- methylated amorphous SiO2 (a model of SiOCH), with 2.8 Si-CH3 and 1.4 OH per nm², carrying the product of O-H* + Ru(C6H6)(chd) → O-Ru(C6H6)(chd·H)*, reaction Ru(C6H6)(chd·H)* + H2 → Ru(chd·H)(H2)* + C6H6 (with further changes of bonds), 1.45 nm² cell, gas at 10 Pa: transition-state theory on optB88-vdW//r²SCAN+rVV10 (remark: not checked against measurements; one patch of a glass that a learned potential made; other bonds change too; the slab may have a lower form) E$_a$ for desorption of the gaseous product (Arrhenius, 250 °C) 0.52 eV, common logarithm of k$_{des}$ in s⁻¹ for the volatile product at 250 °C 10.8